Computed values

the metathesis reaction Al(CH₃)₂Cl + SiF₄ → Al(CH₃)ClF + SiF₃CH₃ in the gas phase was studied in r2SCAN-D4//ωB97X-D3(BJ) (remark: not checked against measurements), where its singlet TS enthalpy relative to isolated reactants (T = 298 K) equals 29.1 kJ mol⁻¹.